Formula, Symmetry, System, Theory, Remark, Defect formation enthalpy ΔHf [eV], observed
HfTiO4, P21/m, "neutral Ti vacancy, 24-atom cell, from the pure elements", PBE, -, 12.0, -
silicon diselenide (SiSe2), Ibam, "Se_Si (q = 0) center, 36-site supercell, μ_Se at the Se-rich limit", SevenNet-l3i5+D3(BJ) (machine-learned potential), -, 1.1, -
BeO2Zn, P3m1, "V_Zn (q = 0) center, pure-element reservoirs, 36-atom supercell", PBEsol, doubtful: it includes the strain energy of another functional's geometry, 5.6, -
LaY, R3m, "C_i (q = 0) center, 24-site supercell, μ_Y at the Y-rich limit", r²SCAN+D3(BJ), -, -0.7, -
carbon (C), R-3m, "V_C (q = 0) center (site 2 of 2), pure-element reservoirs, 36-atom supercell", rVV10, -, 7.7, -
InAl2P3, Pmm2, "neutral Al vacancy (site 3 of 3), 24-atom cell, from the pure elements", r2SCAN, -, 5.4, -
WTe2, -, "neutral Te vacancy in a sheet, 36-atom cell, Te-rich", r2SCAN, doubtful: it includes the strain energy of another functional's geometry, 2.1, -
Nb2Se5Te3W2, P3m1, "V_Se (q = 0) center (site 5 of 5), pure-element reservoirs, 36-atom supercell", TPSS, doubtful: it includes the strain energy of another functional's geometry, 2.7, -
Cs4F12IrPt, P-3m1, "V_Cs (q = 0) center (site 2 of 2), pure-element reservoirs, 36-atom supercell", MACE-MPA-0 (machine-learned potential), -, 4.4, -
Al3As2In4P5, Cm, "P_As (q = 0) center (next to 1 Al and 3 In), pure-element reservoirs, 42-atom supercell", revPBE, doubtful: it includes the strain energy of another functional's geometry, -0.3, -
Mo2ReS8Ta, Pmm2, "Ta_Mo (q = 0) center (site 2 of 2), pure-element reservoirs, 24-atom supercell", r²SCAN+D3(BJ), -, -0.6, -
ordered Ba0.75Sr0.25, Fm-3m, "Sr_Ba (q = 0) center (next to 8 Ba), 32-site supercell, μ_Ba at the Ba-rich limit", PBEsol, -, -0.1, -
Nb2MoN3, Cmcm, "neutral C interstitial, 36-atom cell, from the pure elements", r2SCAN, -, 4.5, -
Hg6Se5Te, P3m1, "V_Hg (q = 0) center (site 5 of 6), pure-element reservoirs, 36-atom supercell", LDA, doubtful: it includes the strain energy of another functional's geometry, 2.4, -
α-titanium, -, "V_Ti (q = 0) center, pure-element reservoirs, 36-atom supercell", MACE-MPA-0 (machine-learned potential), -, 2.3, Ti (P63/mmc): vacancy formation energy = 1.27 eV
K2NbO6Ta, P4/mmm, "V_K (q = 0) center, pure-element reservoirs, 30-atom supercell", SevenNet-l3i5 (machine-learned potential), -, 3.9, -
InN5Sc2Y2, C2/m, "Sc_Y (q = 0) center, pure-element reservoirs, 30-atom supercell", PBEsol, -, -0.3, -
GeNbSiTi, Cm, "V_Ge (q = 0) center, pure-element reservoirs, 32-atom supercell", PBE, -, 2.1, -
gallium (Ga), Cmce, "Ga_i (q = 0) center, pure-element reservoirs, 32-atom supercell", PBE, doubtful, 1.0, -
Ga2SeS, -, "neutral Ga vacancy (next to 1 Ga, 1 S and 2 Se) in a sheet, 36-atom cell, from the pure elements", PBE, -, 2.9, -
Ir3O8Rh, P2/m, "N_i (q = 0) center, pure-element reservoirs, 24-atom supercell", r2SCAN, doubtful: it includes the strain energy of another functional's geometry, 3.8, -
GeSi13, Cm, "neutral Ge-on-Si antisite (site 4 of 13), 42-atom cell, Si-rich", PET-MAD-S 1.6 (machine-learned potential), -, 0.0, -
As4Ga5InP2, P3m1, "V_Ga (q = 0) center (site 3 of 5), pure-element reservoirs, 36-atom supercell", WC, doubtful: it includes the strain energy of another functional's geometry, 1.4, -
CN2Nb2Zr, I4/mmm, "V_Nb (q = 0) center, pure-element reservoirs, 30-atom supercell", PBEsol, -, 2.0, -
Ga3InSe3Te, P3m1, "V_Ga (q = 0) center (next to 1 Ga and 3 Se), -0.75% biaxial epitaxial strain on (0001) (ordered-phase indexing), 32-atom simulation cell, elemental phases as reference", PET-OMat-S+D3(BJ) (machine-learned potential), -, 1.4, -
Ge3Si7, R3m, "neutral Si vacancy (site 4 of 7), 40-atom cell, Si-rich", PET-MAD-S 1.6 (machine-learned potential), -, 3.8, -
GaAl5P6, P1, "neutral Ga-on-Al antisite (site 3 of 5), 48-atom cell, from the pure elements", r2SCAN, -, 0.5, -
C3Hf2Ta, Immm, "V_C (q = 0) center (site 1 of 2), pure-element reservoirs, 30-atom supercell", PET-MAD-S 1.6 (machine-learned potential), -, 1.5, -
CoNiSi4, P4/mmm, "V_Ni (q = 0) center, pure-element reservoirs, 24-atom supercell", r2SCAN, -, 2.9, -
Zr4Ru2N, Fd-3m, "neutral Ru interstitial, 28-atom cell, from the pure elements", r2SCAN, -, 4.8, -
Cu2GaInO4, P-3m1, "V_O (q = 0) center (next to 1 Cu and 3 Ga), pure-element reservoirs, 32-atom supercell", SevenNet-0 (machine-learned potential), -, 4.0, -
Hf4N3, I4/mmm, "V_N (q = 0) center (site 2 of 2), 35-site supercell, μ_Hf at the Hf-rich limit", PET-OMat-S (machine-learned potential), -, 0.1, -